Simulation summary

Pt3Pd3Ge2Si in #38
functional: r2SCAN
enthalpy of formation: -0.54 eV per atom

Cd2Pb3S3Se2 in #44
functional: PBEsol
me*: 0.70 m0

In4N2PAs in #6
functional: r2SCAN
min. optical phonon freq. at Γ (imag. as negative): 43.36 cm-1

ordered Mg0.6Zn0.2Cd0.2 in #44, at 2 gigapascals
functional: HSE06
electronic density of states near the Fermi level (within about 0.2 eV): 0.254 states/eV per atom